[LAK] KRh2As2 in I4/mmm, r²SCAN geometry: product ρλ of resistivity and mean free path (constant mean free path, along a) = 17.6 ×10⁻¹⁶ Ω m², product ρλ of resistivity and mean free path (constant mean free path, along c) = 150 ×10⁻¹⁶ Ω m², product ρλ of resistivity and mean free path (constant mean free path, from the conductivity's mean over directions) = 25.0 ×10⁻¹⁶ Ω m²
[HSE06 on r2SCAN+rVV10 geometries] rock salt AlN with Sc on 50% of the cation sites, stress-free, one quasi-random Al24Sc24N48 cell (remark: the same calculation in r2SCAN+rVV10 missed its lab check): energy relative to the wurtzite phase = 10.5 meV per formula unit
[RPBE] Ge, defect pair of an In substitutional and a H interstitial defect, at the experimental lattice constant, q = 0, point group Cs (remark: the cell may be too small): bond length H-Ge (at the defect, 64-site cell, one k-point) = 1.595 Å
[rev-vdW-DF2] inward diffusion of N at the Ru(0001) surface, the most weakly bound atom of an adsorbed layer of 10.5 N atoms/nm² (6 per cell), with the others left on the surface, from its most stable site on the surface to that up to 2.15 Å deep (remark: not checked against measurements; metastable, as a structure with two adatoms bonded lies lower): overall barrier (without zero-point energy) = 1.89 eV, zero-point correction to the barrier = -0.01 eV, rate prefactor (300 °C) = 7.2e+12 s⁻¹
[rev-vdW-DF2 with HSE06 band edges] GaAs, N replacing As, using elemental reference phases for the atomic chemical potentials (remark: not checked against measurements): formation energy with Fermi level in mid gap = 0.90 eV, most stable charge with Fermi level in mid gap = 0.00 e
[PBE0-D3(BJ)] the gas-phase reaction Cu(iPr-fmd)2 → Cu(iPr-fmd) + iPr-fmd, iPr-fmd: N,N'-diisopropylformamidinato: Cu-N distance to the leaving ligand in the reactant = 2.012 Å, total Wiberg-Mayer bond order to the leaving ligand = 0.63, Bader charge on the leaving ligand in the reactant = -0.55 e, electronic dissociation energy to unrelaxed fragments = 308 kJ/mol
[DFT (r2SCAN)] amorphous form of InGaZnO4, O atom (bonded to 1 In and 2 Ga; 2.66 Å from the defect) at an O vacancy holding two H (charge +2; as one H on metal and a hydroxyl; the missing O was bonded to 1 In, 1 Ga and 1 Zn; nearest metals Zn at 1.9 Å, Ga at 2.0 Å, In at 2.5 Å, Ga at 2.7 Å and Ga at 3.1 Å) (remark: such values missed their lab check; a learned potential made the glass): quadrupole coupling C_Q of ¹⁷O = 4.89 MHz, field-gradient asymmetry η = 0.20
[B3LYP-D4/C-PCM with 12 explicit outer waters] aqueous species Cu(C2H4NO2)2⁻, T-shaped, singlet, ligand bound by 2 amine N and 1 carboxyl O; ligand, in any protonation state: glycinate: mean bond length from Cu to the ligand's amine N = 1.964 Å, mean bond length from Cu to the ligand's carboxyl O = 2.341 Å, number of hydrogen bonds donated to the outer waters = 3, number of hydrogen bonds accepted from the outer waters = 8
[ωB97M-V/SMD//B3LYP-D4 with no outer waters] change from six-coordinate octahedral [TiF5(H2O)]⁻ to five-coordinate trigonal bipyramidal [TiF5]⁻ in water (both spin singlets), atom balance closed with H2O(liq) (remark: not checked against measurements): standard Gibbs energy change at 25 °C = 12.3 kJ/mol
[RPBE ΔSCF on r2SCAN+rVV10 geometries] bare Mo(110) slab, C atom (in C2H6Al; bonded to 3 H and Al, and to Mo of the surface) of the adsorbed product of the step AlMe3 → AlMe2* + Me*, adsorbate coverage of 0.89 per nm² (remark: not checked against measurements; the product may have lower forms): core-level C 1s binding-energy shift (relative to C bonded to 3 H and Al in gaseous AlMe3, after adding the adsorbate-free surface's work function) = -1.49 eV
[r2SCAN + SOC] Ca2SnGe2 in P4/mbm, r²SCAN geometry: mean Fermi velocity = 6.66 ×10⁵ m/s
[ωB97M-V/SMD//B3LYP-D4 with 12 explicit outer waters] formation of [AgCl(OH)]⁻ from [AgCl(H2O)3] in aqueous solution with release of 2 H2O and one H⁺ (remark: this method missed its lab check; the method's mean absolute error on like measurements is 1.6 log units): pKa at 25 °C = 11.4, standard Gibbs energy of reaction at 25 °C = 65.3 kJ/mol
[transition-state theory on HSE06-D3(BJ)//r2SCAN+rVV10] amorphous Si3N4 with 4.3 NH2 and 4.3 NH per 100 Å² of surface, MoO2Cl2 adsorbed on a full inhibitor layer of pinacolborane (bound by HBpin + H* → BC6H12O2* + H2; 1.7 per nm²), cell footprint 1.16 nm² (remark: not checked against measurements; one patch of a glass that a learned potential made; the slab has a lower form; with estimated vibrations): Arrhenius activation energy of molecular desorption (400 °C) = 1.06 eV, log10 of the rate constant of molecular desorption in s⁻¹ (250 °C) = 8.1, log10 of the rate constant of molecular desorption in s⁻¹ (400 °C) = 10.4, log10 of the rate constant of molecular desorption in s⁻¹ (550 °C) = 11.8
[HSE06 on r2SCAN geometries] a-InGaZnO (In:Ga:Zn = 1:2:1), In atom (neighbours O at 2.11, 2.13, 2.17, 2.17, 2.23 and 2.36 Å; nearest metal Zn at 2.92 Å; 5.3 Å from the defect) at an O vacancy (charge +1; the missing O was bonded to 2 In and 1 Ga; nearest metals Ga at 1.9 Å, In at 2.2 Å, In at 2.3 Å, Zn at 2.9 Å and In at 3.7 Å) (remark: not checked against measurements; a learned potential made the glass; this method's Ga and In couplings were 30 to 70% too small in two measured radicals; the isotropic part lacks core polarization; this form is never the stable one in HSE06): isotropic ¹¹⁵In hyperfine coupling = 56.7 MHz, principal ¹¹⁵In hyperfine value (smallest in size) = 54.0 MHz, principal ¹¹⁵In hyperfine value (middle in size) = 54.4 MHz, principal ¹¹⁵In hyperfine value (largest in size) = 61.6 MHz
[DFT (r2SCAN)] a-InGaZnO (In:Ga:Zn = 5:1:3), O atom (neighbours Zn at 1.87 Å (which has 3 O), Zn at 2.01 Å (4 O), In at 2.16 Å (5 O), In at 2.34 Å (6 O); 3.56 Å from the defect) at an O vacancy (charge +1; the missing O was bonded to 2 In, 1 Ga and 1 Zn; nearest metals Ga at 1.8 Å, Zn at 2.0 Å, In at 2.5 Å, In at 3.0 Å and Ga at 3.5 Å) (remark: not checked against measurements; a learned potential made the glass; this form is never the stable one in HSE06): isotropic ¹⁷O hyperfine coupling = -22.4 MHz, principal ¹⁷O hyperfine value (smallest in size) = -10.3 MHz, principal ¹⁷O hyperfine value (middle in size) = -10.5 MHz, principal ¹⁷O hyperfine value (largest in size) = -46.6 MHz
[DFT (PBEsol)] Ce-substituted perovskite SrTiO3 (1 Ce on Ti sites per 4 formula units), stress-free, space group P1, pseudocubic axes a ≤ b ≤ c (remark: not checked against measurements; omits the quantum motion that keeps real SrTiO3 non-polar; includes local shifts around the defects): mean polar displacement of Ti along a = 0.087 Å, mean polar displacement of Ti along b = 0.081 Å, mean polar displacement of Ti along c = 0.157 Å
[r2SCAN ΔSCF on r2SCAN+rVV10 geometries] bare α-Al2O3(0001), C atom (bonded to H, 2 C and Pt; one of 3 alike) of intact adsorbed Pt(MeCp)Me3, coverage 0.73 per nm² (remark: its lab check passed, but had no case like this): core-level C 1s binding energy (from the vacuum level of the adsorbate-free surface, calibrated to one measured line) = 290.15 eV
[transition-state theory on r2SCAN+rVV10] B/P co-doped amorphous silica (3 B and 2 P per 14 Si, Si28B6P4O75 supercell), reaction P=O + HF → P(F)-OH of one molecule with one P=O bond, at one 1.45 Å bond picked as typical, with the attacked P bonded to O at 1.45, O at 1.57, O at 1.57 and O at 1.58 Å, and the double bond's O to P at 1.45 Å, the 1st of 2 such (remark: not checked against measurements; the glass is a bond-switching model; no tunnelling or back reaction): log10 of the prefactor in s⁻¹ (including the zero-point term, 900 °C) = 12.1
[DFT (PBEsol)] otherwise H-covered Si(110), band of the antisymmetric deformation of CH3 bonded to Si (2 modes per cell) at the reacting site before the step SiH2CH3* → SiH* + CH4(g) (at two bonded surface atoms (Si-SiH2CH3 and Si-H)), 1.3 nm² cell (remark: not checked against measurements): infrared intensity (per cell, field normal to the surface) = 1.3 km/mol
[DFT (PBEsol)] B2 LuIr in Pm-3m, r²SCAN geometry: ballistic conductance per area (across the (001) plane) = 0.351 ×10¹⁵ S/m², ballistic conductance per area (across the (110) plane) = 0.405 ×10¹⁵ S/m², ballistic conductance per area (across the (111) plane) = 0.432 ×10¹⁵ S/m²
[LC-ωPBE-D3(BJ)/SMD//B3LYP-D4 with no outer waters] aqueous conversion of [Ce(H3SiO4)(H2O)7]³⁺ (square antiprismatic, singlet, ligand bound by 1 O, protonated at O ×3) to [Ce(H3SiO4)(H2O)8]³⁺ (tricapped trigonal prismatic, singlet, ligand bound by 1 O, protonated at O ×3), balanced by liquid water; ligand, in any protonation state: silicate (remark: not checked against measurements): standard Gibbs energy change at 25 °C = 14.2 kJ/mol
[PBE0-D3(BJ)//ωB97X-D3(BJ)] the gas-phase dissociative electron attachment e⁻ + TiCl3(StBu) → TiCl3 + StBu⁻ (remark: not checked against measurements): thermochemical threshold energy at 0 K = 0.79 eV
[DFT (r2SCAN)] BAs in F-43m, 90° Shockley partial, Burgers vector 1/6⟨112⟩, line along ⟨110⟩, glide plane (111), core structure: glide set, with the double-period reconstruction, dipole array with cores 17 Å apart (remark: not checked against measurements): smallest bond angle (at the B core) = 91 degrees, largest bond angle (at the B core) = 134 degrees, lowest change in an atom's Voronoi volume from the bulk (at the B core) = -7.6 %, highest change in an atom's Voronoi volume from the bulk (at the B core) = 8.6 %
[harmonic transition-state theory on r2SCAN+rVV10//rev-vdW-DF2] reaction Ti(CH3CH(CH3)O)4* → Ti(CH3CH(CH3)O)3(CH3C(CH3)O)* + H* on Al-terminated Al3Ti(110) (remark: the same calculation in rev-vdW-DF2 missed its lab check on barriers): log10 of the forward rate constant in s⁻¹ (200 °C) = -3.6, log10 of the forward rate constant in s⁻¹ (300 °C) = -0.6, log10 of the forward rate constant in s⁻¹ (400 °C) = 1.5, log10 of the reaction probability per collision from the gas (300 °C) = 0.0